First-principles data

GeV$_{2}$C$_{2}$Sn (space group #119); HSE06; V/N 16.4 Å3/atom
ScHf$_{4}$Fe$_{5}$ (space group #123); MACE-MPA-0 (machine-learned potential); V/N 15.4 Å3/atom
SrHfP$_{2}$O$_{8}$ (space group #164); PBEsol; V/N 13.8 Å3/atom
Cu$_{12}$Ga$_{3}$Ge (space group #42); MACE-MPA-0 (machine-learned potential); V/N 12.7 Å3/atom